Computed values

## LiCa2AgCl6 (R3)
r²SCAN results
remark: doubtful
harmonic mean of the directional hole effective masses: 3.995 mₑ

## triclinic MgZnCdSe₃ (P1)
SOGGA results
harmonic mean of the directional hole effective masses: 0.290 mₑ

## orthorhombic Ba₂GeSe₄ (Ama2)
PBEsol results
remark: doubtful: two programs disagree under PBEsol
harmonic mean of the directional hole effective masses: 0.602 mₑ

## tetragonal LiZnP (P4/nmm)
r²SCAN results
harmonic mean of the directional hole effective masses: 0.349 mₑ

## rhombohedral CdZn₄SSe₄ (R3m)
vdW-DF3-opt1 results
harmonic mean of the directional hole effective masses: 0.286 mₑ

## rhombohedral ScGaAl₂N₄ (R3m)
LAK results
harmonic mean of the directional hole effective masses: 0.767 mₑ

## orthorhombic FeGa₂ (Fddd)
r²SCAN+rVV10 results
harmonic mean of the directional hole effective masses: 0.240 mₑ

## monoclinic WMo₂S₅Te (Cm)
optB86b-vdW results
harmonic mean of the directional hole effective masses: 0.893 mₑ

## monoclinic Ba₂YTaO₆ (C2/m)
MGGAC results
remark: doubtful
harmonic mean of the directional hole effective masses: 3.506 mₑ

## Mn3ZnS2Te2 (Pm)
r²SCAN+rVV10 results
harmonic mean of the directional hole effective masses: 0.860 mₑ
maximum spin magnetic moment on a single atom: 4.430 Bohr magnetons

## Bi4As2Se3 (P-3m1)
r²SCAN+D3(BJ) results
harmonic mean of the directional hole effective masses: 0.268 mₑ

## tetragonal ordered Sr₀.₂₅Ca₀.₇₅S (P4/mmm)
r²SCAN+D3(BJ) results
harmonic mean of the directional hole effective masses: 0.527 mₑ